DFT results

| compound | symmetry | theory | volume [Å³/atom] |
|---|---|---|---|
| Sc4GaAlN6 | Amm2 | DFT-PBEsol | 10.5 |